First-principles data

Rb3TiCl6 (C2/c) by r²SCAN+U+rVV10 => shortest Ti–Cl bond length 2.39 Å, shortest Rb–Cl bond length 3.16 Å
Cu3Ba2O4F2 (I4/mmm) by DFT-r2SCAN => shortest Cu–O bond length 1.91 Å, shortest Cu–F bond length 2.71 Å, shortest Ba–O bond length 2.77 Å
SrPuCl6 (R-3) by r²SCAN+rVV10 => shortest Pu–Cl bond length 2.60 Å, shortest Sr–Cl bond length 2.90 Å
Ca5Te3O14 (Cmce) by DFT-r2SCAN => shortest Te–O bond length 1.87 Å, shortest Ca–O bond length 2.26 Å